First-principles data

Calculations on CaAu3 [No. 194] with DFT-r2SCAN yield a 450 nm reflectance of 50 %, a 550 nm reflectance of 70 %, a 633 nm reflectance of 75 % and a 650 nm reflectance of 75 %.
With DFT-r2SCAN, we obtain for HfMoSn4 [No. 140] a 450 nm reflectance of 55 %, a 550 nm reflectance of 54 %, a 633 nm reflectance of 55 % and a 650 nm reflectance of 56 %.
With r2SCAN+rVV10, we obtain for Ba2NiBi5 [No. 107] a 450 nm reflectance of 49 %, a 550 nm reflectance of 57 %, a 633 nm reflectance of 62 % and a 650 nm reflectance of 62 %.
With DFT-r2SCAN, we obtain for PtIn4Ga [I41/amd] a 450 nm reflectance of 76 %, a 550 nm reflectance of 72 %, a 633 nm reflectance of 69 % and a 650 nm reflectance of 67 %.
With DFT-r2SCAN, we obtain for SrGa5 [I4/mmm] a 450 nm reflectance of 58 %, a 550 nm reflectance of 60 %, a 633 nm reflectance of 60 % and a 650 nm reflectance of 60 %.
With DFT-r2SCAN, we obtain for Mg4Ag2Zn3 [No. 164] a 450 nm reflectance of 83 %, a 550 nm reflectance of 81 %, a 633 nm reflectance of 79 % and a 650 nm reflectance of 79 %.
Calculations on Mn3Ir [P4/mmm] with DFT-r2SCAN yield a 450 nm reflectance of 49 %, a 550 nm reflectance of 54 %, a 633 nm reflectance of 55 % and a 650 nm reflectance of 54 %.
With DFT-r2SCAN, we obtain for Ba2AuIn3Sn4 [No. 115] a 450 nm reflectance of 57 %, a 550 nm reflectance of 57 %, a 633 nm reflectance of 59 % and a 650 nm reflectance of 60 %.